We ran DFT (r2SCAN) on ordered Ta2Sn0.5Ge0.5C in P-6m2 and found that its nearest-neighbour bond length d(Ta–C) is 2.19 angstrom, its nearest-neighbour bond length d(Ta–Ge) is 2.69 angstrom and its nearest-neighbour bond length d(Ta–Sn) is 2.95 angstrom.
We ran DFT (r2SCAN) on SrNb2As2 in I4/mmm and found that its compression modulus is 84 GPa.
When Sc2MgHf2 in R-3m is calculated with DFT (r2SCAN), the ΔHf is 0.0 eV/atom.
When TaSnSb in Fddd is calculated with DFT (r2SCAN), the single-crystal elastic constant C44 is 78.5 GPa, the single-crystal elastic constant C55 is 88.9 GPa and the single-crystal elastic constant C66 is 77.6 GPa.
When Rb2TiVS4 in Fddd is calculated with r²SCAN+rVV10, the Nv at 300 K is 1.4e+20 per cm³, the ΔE to next VB (same spin) is 0.00 eV and the magnitude of the VBM offset between spin channels is 2.08 eV.
We ran DFT (r2SCAN) on Hf4C2BiAs in P-6m2 and found that its nearest-neighbour bond length d(Hf–C) is 2.29 angstrom, its nearest-neighbour bond length d(Hf–As) is 2.72 angstrom and its nearest-neighbour bond length d(Hf–Bi) is 3.12 angstrom.
We ran r²SCAN+U on Mg30FeAlO32 in P4/mmm and found that its Vzz(Fe) is -7.67 ×10²¹ V/m², its Fe-site field-gradient asymmetry parameter is 0.58, its Vzz(Al) is -3.01 ×10²¹ V/m², its Al-site field-gradient asymmetry parameter is 0.00, its abs(CQ) for Al is 10.7 MHz and its maximum aluminum nuclear quadrupole resonance (NQR) frequency is 3.20 MHz.
When BaAl2GeS6 in P1 is calculated with DFT (r2SCAN), the conduction-band effective mass is 1.70 m₀.
When CaTe2 in I4/mcm is calculated with r²SCAN+rVV10, the E_hull is 46 meV/atom, the atomization energy per atom is 3.65 eV/atom, the ρ is 5.28 g/cc and the formation energy per atom including spin-orbit coupling is -1.231 eV/atom.
We ran hybrid DFT (HSE06) on C26H26Cu2N8O8 in P-1 and found that its largest unsigned sphere-projected magnetic moment among copper sites is 0.73 μB.
When TaCoAs in P-62m is calculated with DFT (r2SCAN), the Bader volume averaged over Ta sites is 13.7 Å³, the Bader volume averaged over Co sites is 11.6 Å³ and the Bader volume averaged over As sites is 16.2 Å³.
When LuNiB4 in Pbam is calculated with DFT (r2SCAN), the Im ε_inter at ħω = 3 eV is 11 and the Im ε_inter at ħω = 5 eV is 9.1.
When ZnInON in Pca2_1 is calculated with r²SCAN with spin–orbit coupling, the SOC-corrected r2SCAN band gap is 0.51 eV.
We ran r²SCAN+U shifted to the HSE06 gap on Cr2(SO4)3 (chromic sulphate) in R-3 and found that its refractive index at 589 nm (E ⊥ c) is 1.75 and its real part of the refractive index for E ∥ c at 589 nm is 1.74.
When Eu3Ta2N6 in I4/mmm is calculated with DFT (r2SCAN), the occupation n_2p per N atom is 4.0 and the occupied N 2p band centre relative to EF is -2.96 eV.
When HfZrMoCu in F-43m is calculated with DFT (r2SCAN), the shear modulus G is 59.7 GPa, the elastic modulus (E) is 158 GPa, the negative ratio of transverse to axial strain is 0.32, the ρ is 10.1 g/cc, the bulk modulus −V(∂P/∂V) is 149 GPa and the universal elastic anisotropy index is 0.11.